DFT results

Compound & Case & Method & Remark & Result \\
\hline
Au adatom on free-standing 1H-WS2 monolayer with a WS_3 vacancy cut from the upper face, one W removed with three of its S neighbours & activated state for permeation through the membrane & r2SCAN+rVV10 & - & E_def of the sheet 1.21 eV \\
one lithium atom on an unsupported 1T-SnS2 monolayer with two sulfur vacancies, one on each side, at the closest possible distance & activated state for permeation through the membrane & r2SCAN+rVV10 & - & E_def of the sheet 1.72 eV \\
one W atom on free-standing monolayer h-BN with a four-atom hole (one N and its three neighbours) whose 6 rim atoms each carry one H & at the transition state for passing through & r2SCAN+rVV10 & - & E_def of the sheet 1.85 eV \\
one Cr atom on free-standing monolayer 1H-WS2 with one S vacancy in the upper face & at the transition state for passing through & r2SCAN+rVV10 & - & E_def of the sheet 5.13 eV \\
single Pt atom on freestanding 1H-WSe2 monolayer with two adjacent Se vacancies in the top Se layer & activated state for permeation through the membrane & r2SCAN+rVV10 & the path crosses beside the opening & E_def of the sheet 4.51 eV \\
Li (single atom) / free-standing pristine 1L 1H-MoSe2 & activated state for permeation through the membrane & r2SCAN+rVV10 & - & E_def of the sheet 2.10 eV \\
one niobium atom on an unsupported 1H-WS2 monolayer with two neighbouring columns of sulfur removed & activated state for permeation through the membrane & r2SCAN+rVV10 & - & E_def of the sheet 4.74 eV \\
one Rh atom on free-standing monolayer 1H-NbS2 with one S vacancy in the upper face & at the transition state for passing through & rev-vdW-DF2 & - & E_def of the sheet 2.66 eV \\
one Ni atom on unsupported monolayer h-BN with a di-vacancy defect & activated state for permeation through the membrane & r2SCAN+rVV10 & - & E_def of the sheet 0.81 eV \\
one V atom on defect-free freestanding single-layer 1T-ZrS2 & activated state for permeation through the membrane & r2SCAN+rVV10 & - & E_def of the sheet 3.70 eV \\
one iridium atom on an unsupported 1T-TiS2 monolayer with two sulfur vacancies, one on each side, at the closest possible distance & activated state for permeation through the membrane & r2SCAN+rVV10 & - & E_def of the sheet 1.46 eV \\
single Ag atom on freestanding monolayer h-BN with a tetravacancy (one N and its three nearest neighbours missing) & activated state for permeation through the membrane & r2SCAN+rVV10 & - & E_def of the sheet 0.84 eV \\
Sc (single atom) / free-standing pristine 1L 1H-TaS2 & activated state for permeation through the membrane & rev-vdW-DF2 & - & E_def of the sheet 6.27 eV \\
Y adatom on free-standing N-doped monovacancy graphene, with the 3 atoms around the C vacancy replaced by N & activated state for permeation through the membrane & r2SCAN+rVV10 & the highest hop lies on one face, not in the crossing & E_def of the sheet 6.73 eV \\
one Na atom on free-standing single-layer h-BN with one missing B atom, under 4% biaxial tensile strain & activated state for permeation through the membrane & r2SCAN+rVV10 & - & E_def of the sheet 0.63 eV \\
one Pd atom on free-standing pristine monolayer 1T-PtS2 & at the transition state for passing through & r2SCAN+rVV10 & - & E_def of the sheet 5.26 eV \\
one iridium atom on an unsupported 1T-PtSe2 monolayer with two selenium vacancies, one on each side, at the closest possible distance & activated state for permeation through the membrane & r2SCAN+rVV10 & - & E_def of the sheet 1.00 eV \\
one Ne atom on free-standing graphene with a six-atom hole (one ring) & at the transition state for passing through & r2SCAN+rVV10 & - & distortion energy of the sheet 0.00 eV; M_tot (spin) 0.00 μB; size of the largest atomic moment that opposes the main one (in its PAW sphere) 0.59 μB; size of the largest atomic moment (in its PAW sphere) 0.59 μB \\
one Au atom on free-standing monolayer 1H-TaS2 with one S vacancy in the upper face & at the transition state for passing through & rev-vdW-DF2 & - & E_def of the sheet 3.90 eV \\
Ag single atom + V_S(top) in free-standing GaS monolayer & activated state for permeation through the membrane & r2SCAN+rVV10 & - & E_def of the sheet 3.28 eV \\
single Ag atom on free-standing graphene with a V4 pore formed by removing a C atom together with its three nearest neighbours, 6 rim atoms each capped by one H & activated state for permeation through the membrane & r2SCAN+rVV10 & - & E_def of the sheet 0.83 eV \\
one In atom on free-standing monolayer 1T-PtSe2 with one Pt vacancy & at the transition state for passing through & r2SCAN+rVV10 & - & E_def of the sheet 2.40 eV \\
1H-NbS2 monolayer, free-standing, with one top-side S point vacancy and one Pd atom & activated state for permeation through the membrane & rev-vdW-DF2 & - & E_def of the sheet 3.09 eV \\
single Al atom on suspended pristine single-layer 1H-WSe2, 4% biaxial tension applied & activated state for permeation through the membrane & r2SCAN+rVV10 & - & E_def of the sheet 3.56 eV \\
one Ar atom on free-standing monolayer h-BN with a triangular nine-atom hole (six B and three N) whose 9 rim atoms each carry one H & transition-state structure for through-plane transport & r2SCAN+rVV10 & - & distortion energy of the sheet 0.06 eV; M_tot (spin) 0.00 μB \\
1H-NbS2 monolayer, free-standing, with one top-side S point vacancy and one Mg atom & activated state for permeation through the membrane & rev-vdW-DF2 & - & E_def of the sheet 3.74 eV \\
single Ca atom on freestanding monolayer h-BN with one B vacancy & activated state for permeation through the membrane & r2SCAN+rVV10 & - & E_def of the sheet 1.96 eV \\
one Cr atom on free-standing monolayer 1H-MoSe2 with a vacancy of one Mo and three of its Se neighbours (cut from the upper face) & at the transition state for passing through & r2SCAN+rVV10 & - & E_def of the sheet 1.32 eV \\
single Hf atom on free-standing ML 1H-MoSe2 with one empty Se column & activated state for permeation through the membrane & r2SCAN+rVV10 & - & E_def of the sheet 3.47 eV \\
one K atom on free-standing monolayer 1T-SnS2 with one S vacancy in the upper face & at the transition state for passing through & r2SCAN+rVV10 & - & E_def of the sheet 2.60 eV \\
one Ar atom on free-standing graphene with a 21.8° tilt boundary of pentagons and heptagons & transition-state structure for through-plane transport & r2SCAN+rVV10 & bonds of the sheet break open & distortion energy of the sheet 9.14 eV; M_tot (spin) 0.00 μB \\
Nb/h-BN (one Nb atom, pristine unsupported monolayer) & activated state for permeation through the membrane & r2SCAN+rVV10 & - & E_def of the sheet 13.32 eV \\